Calculated properties

Sn(Zr) in monoclinic ZrO2 (charge +1, spin 1/2, about C1 symmetry, nucleus: Zr with 7 O at 2.04 to 2.25 Å, 2.22 Å from the atom with the most spin) was studied in DFT-HSE06 (remark: the isotropic part is numerically unsure by about 3 MHz; the isotropic part lacks core polarization), where its ⁹¹Zr Fermi contact term A_iso equals 10.2 MHz.